Simulation summary

Q: What does HSE06 give for TiCo6P4 (P-6m2)?
A: The near-Fermi-level density of states (DOS, window half-width ≈ 0.4 eV) is 0.391 states/eV per atom.